DFT results

compound  system  method  remark  result
low-density amorphous structure of InGaZnO4 at 5.24 grams per cubic centimetre  In atom (neighbours O at 2.07, 2.08, 2.13, 2.17 and 2.23 Å; nearest metal In at 3.24 Å; 4.49 Å from the defect) at an O vacancy (charge +1; the missing O was bonded to 2 In and 1 Ga; nearest metals Ga at 1.8 Å, In at 2.3 Å, In at 2.4 Å, Ga at 3.2 Å and In at 3.4 Å)  LAK on r2SCAN geometries  not checked against measurements; a learned potential made the glass; the isotropic part lacks core polarization; this form is never the stable one in HSE06  isotropic ¹¹⁵In hyperfine coupling 65.3 MHz; principal ¹¹⁵In hyperfine value (smallest in size) 63.8 MHz; principal ¹¹⁵In hyperfine value (middle in size) 63.9 MHz; principal ¹¹⁵In hyperfine value (largest in size) 68.3 MHz
amorphous 3:2:1 indium-gallium-zinc oxide  In atom (neighbours O at 2.12, 2.14, 2.15 and 2.19 Å; nearest metal Zn at 3.10 Å; 2.06 Å from the defect) with the most spin in its sphere at an O vacancy (charge +1; the missing O was bonded to 3 In; nearest metals In at 2.1 Å, In at 2.2 Å, In at 2.3 Å, Ga at 3.0 Å and Ga at 3.4 Å)  LAK on r2SCAN geometries  not checked against measurements; a learned potential made the glass; it may ionize in a larger cell; the isotropic part lacks core polarization; this form is never the stable one in HSE06  isotropic ¹¹⁵In hyperfine coupling 2453 MHz; principal ¹¹⁵In hyperfine value (smallest in size) 2380 MHz; principal ¹¹⁵In hyperfine value (middle in size) 2383 MHz; principal ¹¹⁵In hyperfine value (largest in size) 2597 MHz
amorphous In-Ga oxide (In:Ga = 1:1)  In atom (neighbours O at 2.05, 2.14, 2.39 and 2.49 Å; nearest metal Ga at 3.24 Å; 2.65 Å from the defect) with the most spin in its sphere at an O vacancy holding one H (charge 0; as H on metal; the missing O was bonded to 2 In and 1 Ga; nearest metals Ga at 1.8 Å, In at 2.3 Å, In at 2.6 Å, In at 3.7 Å and In at 3.7 Å)  LAK on r2SCAN geometries  not checked against measurements; a learned potential made the glass; it may ionize in a larger cell; the isotropic part lacks core polarization; this form is never the stable one in HSE06  isotropic ¹¹⁵In hyperfine coupling 7738 MHz; principal ¹¹⁵In hyperfine value (smallest in size) 7666 MHz; principal ¹¹⁵In hyperfine value (middle in size) 7672 MHz; principal ¹¹⁵In hyperfine value (largest in size) 7877 MHz
amorphous 1:1:4 indium-gallium-zinc oxide  In atom (neighbours O at 2.08, 2.13, 2.13, 2.20 and 2.21 Å; nearest metal Zn at 3.03 Å; 3.76 Å from the defect) at interstitial H (charge 0; as H on metal; nearest metals Zn at 1.7 Å, Zn at 1.7 Å, Zn at 3.3 Å, Ga at 3.4 Å and In at 3.5 Å)  HSE06 on r2SCAN geometries  a learned potential made the glass; the structure isn't a minimum in HSE06; this method's Ga and In couplings were 30 to 70% too small in two measured radicals; the isotropic part lacks core polarization; this form is never the stable one in HSE06  isotropic ¹¹⁵In hyperfine coupling -61.0 MHz; principal ¹¹⁵In hyperfine value (smallest in size) -60.1 MHz; principal ¹¹⁵In hyperfine value (middle in size) -60.5 MHz; principal ¹¹⁵In hyperfine value (largest in size) -62.3 MHz
amorphous 5:1:3 indium-gallium-zinc oxide  In atom (neighbours O at 2.15, 2.17, 2.30, 2.32 and 2.45 Å; nearest metal Zn at 3.15 Å; 2.11 Å from the defect) with the most spin in its sphere at an O vacancy (charge +1; the missing O was bonded to 2 In, 1 Ga and 1 Zn; nearest metals In at 2.1 Å, Zn at 2.3 Å, In at 2.6 Å, In at 3.2 Å and Ga at 3.2 Å)  LAK on r2SCAN geometries  not checked against measurements; a learned potential made the glass; it may ionize in a larger cell; the isotropic part lacks core polarization; this form is never the stable one in HSE06  isotropic ¹¹⁵In hyperfine coupling 4137 MHz; principal ¹¹⁵In hyperfine value (smallest in size) 4057 MHz; principal ¹¹⁵In hyperfine value (middle in size) 4062 MHz; principal ¹¹⁵In hyperfine value (largest in size) 4293 MHz
amorphous In-Ga-Zn oxide (In:Ga:Zn = 2:1:2)  In atom (neighbours O at 2.06, 2.11, 2.12, 2.14 and 2.18 Å; nearest metal Zn at 3.00 Å; 4.64 Å from the defect) at an O vacancy (charge +1; the missing O was bonded to 3 In and 1 Zn; nearest metals In at 2.0 Å, Zn at 2.1 Å, In at 2.2 Å, In at 2.6 Å and Zn at 3.6 Å)  LAK on r2SCAN geometries  not checked against measurements; a learned potential made the glass; the isotropic part lacks core polarization; this form is never the stable one in HSE06  isotropic ¹¹⁵In hyperfine coupling 81.0 MHz; principal ¹¹⁵In hyperfine value (smallest in size) 76.1 MHz; principal ¹¹⁵In hyperfine value (middle in size) 76.4 MHz; principal ¹¹⁵In hyperfine value (largest in size) 90.6 MHz
amorphous In-Ga-Zn oxide (In:Ga:Zn = 1:3:2)  In atom (neighbours O at 2.04, 2.13, 2.15 and 2.52 Å; nearest metal Ga at 2.92 Å; 2.04 Å from the defect) with the most spin in its sphere at an O vacancy (charge +1; the missing O was bonded to 2 In, 1 Ga and 1 Zn; nearest metals In at 2.0 Å, In at 2.0 Å, Ga at 2.2 Å, Zn at 2.5 Å and Zn at 3.6 Å)  DFT-r2SCAN  not checked against measurements; a learned potential made the glass; this method's Ga and In couplings were 30 to 70% too small in two measured radicals; the isotropic part lacks core polarization; this form is never the stable one in HSE06  isotropic ¹¹⁵In hyperfine coupling 3877 MHz; principal ¹¹⁵In hyperfine value (smallest in size) 3802 MHz; principal ¹¹⁵In hyperfine value (middle in size) 3807 MHz; principal ¹¹⁵In hyperfine value (largest in size) 4022 MHz
amorphous In-Ga-Zn oxide (In:Ga:Zn = 1:3:6)  In atom (neighbours O at 2.17, 2.17, 2.19, 2.21, 2.21 and 2.25 Å; nearest metal Zn at 2.96 Å; 7.25 Å from the defect) at an O vacancy (charge +1; the missing O was bonded to 2 Ga and 1 Zn; nearest metals Ga at 1.8 Å, Zn at 2.2 Å, Ga at 2.3 Å, Zn at 3.1 Å and Ga at 3.1 Å)  LAK on r2SCAN geometries  not checked against measurements; a learned potential made the glass; it may ionize in a larger cell; the isotropic part lacks core polarization; this form is never the stable one in HSE06  isotropic ¹¹⁵In hyperfine coupling 28.8 MHz; principal ¹¹⁵In hyperfine value (smallest in size) 28.7 MHz; principal ¹¹⁵In hyperfine value (middle in size) 28.9 MHz; principal ¹¹⁵In hyperfine value (largest in size) 28.9 MHz
amorphous 4:1:1 indium-gallium-zinc oxide  In atom (neighbours O at 2.01, 2.06, 2.20, 2.22 and 2.36 Å; nearest metal In at 3.08 Å; 2.27 Å from the defect) at an O vacancy (charge +1; the missing O was bonded to 1 In, 1 Ga and 2 Zn; nearest metals Ga at 1.8 Å, In at 2.3 Å, Zn at 2.3 Å, Zn at 2.5 Å and Zn at 3.4 Å)  LAK on r2SCAN geometries  not checked against measurements; a learned potential made the glass; it may ionize in a larger cell; the isotropic part lacks core polarization; this form is never the stable one in HSE06  isotropic ¹¹⁵In hyperfine coupling 149 MHz; principal ¹¹⁵In hyperfine value (smallest in size) 126 MHz; principal ¹¹⁵In hyperfine value (middle in size) 131 MHz; principal ¹¹⁵In hyperfine value (largest in size) 192 MHz
amorphous 5:1:6 indium-gallium-zinc oxide  In atom (neighbours O at 2.06, 2.12, 2.15, 2.17, 2.17 and 2.27 Å; nearest metal In at 3.11 Å; 3.91 Å from the defect) at an O vacancy (charge +1; the missing O was bonded to 1 In and 3 Zn; nearest metals Zn at 1.8 Å, In at 2.0 Å, Zn at 2.5 Å, Zn at 2.8 Å and Zn at 3.7 Å)  HSE06 on r2SCAN geometries  not checked against measurements; a learned potential made the glass; it may ionize in a larger cell; this method's Ga and In couplings were 30 to 70% too small in two measured radicals; the isotropic part lacks core polarization; this form is never the stable one in HSE06  isotropic ¹¹⁵In hyperfine coupling 39.8 MHz; principal ¹¹⁵In hyperfine value (smallest in size) 37.7 MHz; principal ¹¹⁵In hyperfine value (middle in size) 38.1 MHz; principal ¹¹⁵In hyperfine value (largest in size) 43.7 MHz
amorphous In-Ga-Zn oxide (In:Ga:Zn = 1:2:1)  In atom (neighbours O at 2.00, 2.10, 2.16, 2.17 and 2.27 Å; nearest metal Zn at 3.10 Å; 4.78 Å from the defect) at an O vacancy holding one H (charge 0; as H on metal; the missing O was bonded to 1 In and 2 Ga; nearest metals Ga at 1.9 Å, Ga at 1.9 Å, Zn at 3.0 Å, Ga at 3.1 Å and Ga at 3.2 Å)  HSE06 on r2SCAN geometries  not checked against measurements; a learned potential made the glass; this method's Ga and In couplings were 30 to 70% too small in two measured radicals; the isotropic part lacks core polarization; this form is never the stable one in HSE06  isotropic ¹¹⁵In hyperfine coupling 264 MHz; principal ¹¹⁵In hyperfine value (smallest in size) 256 MHz; principal ¹¹⁵In hyperfine value (middle in size) 256 MHz; principal ¹¹⁵In hyperfine value (largest in size) 279 MHz
amorphous In-Ga-Zn oxide (In:Ga:Zn = 2:3:1)  In atom (neighbours O at 2.10, 2.11, 2.14, 2.16, 2.31 and 2.37 Å; nearest metal In at 2.99 Å; 4.02 Å from the defect) at an O vacancy holding one H (charge 0; as H on metal; the missing O was bonded to 2 In, 1 Ga and 1 Zn; nearest metals In at 1.9 Å, In at 2.0 Å, In at 2.6 Å, In at 2.8 Å and Ga at 3.4 Å)  HSE06 on r2SCAN geometries  not checked against measurements; a learned potential made the glass; this method's Ga and In couplings were 30 to 70% too small in two measured radicals; the isotropic part lacks core polarization; this form is never the stable one in HSE06  isotropic ¹¹⁵In hyperfine coupling 70.8 MHz; principal ¹¹⁵In hyperfine value (smallest in size) 70.0 MHz; principal ¹¹⁵In hyperfine value (middle in size) 70.2 MHz; principal ¹¹⁵In hyperfine value (largest in size) 72.2 MHz
amorphous 3:1:2 indium-gallium-zinc oxide  metal with the most spin at an O vacancy (charge +1)  HSE06 on r2SCAN geometries  not checked against measurements; a learned potential made the glass; this method's Ga and In couplings were 30 to 70% too small in two measured radicals; the isotropic part lacks core polarization; such forms are almost never the stable ones; most sites may ionize in a larger cell  isotropic ¹¹⁵In hyperfine coupling (mean over 10 sites where that is In) 3457 MHz; isotropic ¹¹⁵In hyperfine coupling (lowest of 10 sites where that is In) 1761 MHz; isotropic ¹¹⁵In hyperfine coupling (highest of 10 sites where that is In) 5913 MHz; scatter (1σ) of the isotropic ¹¹⁵In hyperfine coupling (over 10 sites where that is In) 1350 MHz
amorphous oxide of In and Ga in the atomic ratio 3:1  In atom (neighbours O at 2.07, 2.09, 2.11, 2.13 and 2.36 Å; nearest metal In at 3.26 Å; 1.96 Å from the defect) at an O vacancy holding one H (charge 0; as H on metal; the missing O was bonded to 4 In; nearest metals In at 1.9 Å, In at 2.0 Å, In at 2.4 Å, In at 3.8 Å and In at 3.8 Å)  HSE06 on r2SCAN geometries  not checked against measurements; a learned potential made the glass; it may ionize in a larger cell; this method's Ga and In couplings were 30 to 70% too small in two measured radicals; the isotropic part lacks core polarization; this form is never the stable one in HSE06  isotropic ¹¹⁵In hyperfine coupling 487 MHz; principal ¹¹⁵In hyperfine value (smallest in size) 466 MHz; principal ¹¹⁵In hyperfine value (middle in size) 470 MHz; principal ¹¹⁵In hyperfine value (largest in size) 526 MHz
amorphous 2:1:1 indium-gallium-zinc oxide  In atom (neighbours O at 2.09, 2.10, 2.16, 2.19 and 2.23 Å; nearest metal In at 3.12 Å; 4.32 Å from the defect) at an O vacancy (charge +1; the missing O was bonded to 3 In; nearest metals In at 1.8 Å, In at 2.1 Å, In at 2.3 Å, In at 3.1 Å and Ga at 3.3 Å)  DFT-r2SCAN  not checked against measurements; a learned potential made the glass; it may ionize in a larger cell; this method's Ga and In couplings were 30 to 70% too small in two measured radicals; the isotropic part lacks core polarization; this form is never the stable one in HSE06  isotropic ¹¹⁵In hyperfine coupling 202 MHz; principal ¹¹⁵In hyperfine value (smallest in size) 199 MHz; principal ¹¹⁵In hyperfine value (middle in size) 200 MHz; principal ¹¹⁵In hyperfine value (largest in size) 206 MHz
amorphous oxide of In and Zn in the atomic ratio 1:2  In atom (neighbours O at 2.11, 2.13, 2.13, 2.19, 2.19 and 2.52 Å; nearest metal Zn at 3.09 Å; 3.36 Å from the defect) at interstitial H (charge 0; as H on metal; nearest metals Zn at 1.7 Å, In at 2.4 Å, Zn at 2.8 Å, In at 2.9 Å and Zn at 3.1 Å)  LAK on r2SCAN geometries  a learned potential made the glass; the structure isn't a minimum in HSE06; the isotropic part lacks core polarization; this form is never the stable one in HSE06  isotropic ¹¹⁵In hyperfine coupling -42.3 MHz; principal ¹¹⁵In hyperfine value (smallest in size) -41.2 MHz; principal ¹¹⁵In hyperfine value (middle in size) -41.9 MHz; principal ¹¹⁵In hyperfine value (largest in size) -43.9 MHz